Computed values

formula; case; theory; remark; result
gaseous P(OH); name: hydroxophosphorus; binary-encounter-Bethe (BEB) theory on Hartree-Fock orbitals with an ωB97M-V threshold; not checked against measurements; "⟨σ_ion v⟩ for Maxwellian electrons at kT_e = 2 eV 2.8e-16 m³/s; ⟨σ_ion v⟩ for Maxwellian electrons at kT_e = 3 eV 1.7e-15 m³/s; ⟨σ_ion v⟩ for Maxwellian electrons at kT_e = 5 eV 9.1e-15 m³/s; ⟨σ_ion v⟩ for Maxwellian electrons at kT_e = 10 eV 4.1e-14 m³/s"
MgF2(110); ligand transfer F* + SiHCl(CH3)2 → Cl* + SiHF(CH3)2, which hands Cl to a top Mg atom (originally bonded to 5 F), 1.58 nm² slab cell; HSE06-D3(BJ)//r2SCAN+rVV10; "not checked against measurements; the ligand ends on another atom"; "reaction energy from the separated reactants to the separated products -0.07 eV; product desorption energy 0.58 eV"
barium-doped ZrO2 in the polar Pca2_1 phase, Ba on 3.12% of cation sites with compensating V_O on 1.56% of O sites; (001) film, 0% epitaxial strain, one Zr31BaO63 SQS supercell; HSE06 on r2SCAN+rVV10 geometries; not checked against measurements; calculated band gap (counting any defect levels) 5.29 eV
fcc Ir(100) with 7.6 × 10¹⁴ H atoms/cm², randomly deposited and annealed; configurational average (2 samples), supercell area A = 118 Å²; PBEsol + Boltzmann transport; the same calculation in r2SCAN missed its lab check; "degree of diffuse electron scattering, 1 - p (0 when purely specular) 0.419; resistivity increase due to surface scattering times film thickness, per surface, for thick films 3.08 μΩ cm nm"